At the DFT (r2SCAN) level, SrMg9Pd3 [No. 12] shows an avg. Bader vol. (Sr) of 20.9 Å3, an avg. Bader vol. (Mg) of 11.3 Å3 and an avg. Bader vol. (Pd) of 49.2 Å3.
At the DFT (r2SCAN) level, Mn2FeB2 [No. 127] shows an avg. Bader vol. (Mn) of 8.9 Å3, an avg. Bader vol. (Fe) of 10.1 Å3 and an avg. Bader vol. (B) of 8.4 Å3.
According to DFT (r2SCAN), U2Ni2In [No. 127] has an avg. Bader vol. (U) of 21.3 Å3, an avg. Bader vol. (Ni) of 16.5 Å3 and an avg. Bader vol. (In) of 22.9 Å3.
According to DFT (r2SCAN), Pd2CuSn [P4/mmm] has an avg. Bader vol. (Pd) of 16.7 Å3, an avg. Bader vol. (Cu) of 12.1 Å3 and an avg. Bader vol. (Sn) of 16.0 Å3.